With DFT (PBEsol), we obtain for Ag3Cu5O4 [Cm] (-1.5% biaxial strain in the (001) plane) (remark: doubtful: the gap is so narrow that the bands may be inverted) a conduction-band effective mass of 0.70 mₑ.